Calculated properties

Calculations on tetragonal Cu4 Ni15 V1 (space group P4/mmm) with r2SCAN meta-GGA yield a mean Bader effective charge QB of V of 1.17 e, a mean Bader effective charge QB of Ni of -0.09 e and a mean Bader effective charge QB of Cu of 0.04 e.